{"compound": "CuLaP2Se6 (monolayer, CuInP2S6-type)", "system": "in a form with the mobile ion in the middle plane, moved towards the other metal, on the polar form's lattice", "method": "r2SCAN+rVV10", "remark": "not checked against measurements", "E − E_polar [meV per 10-atom cell]": 112.20}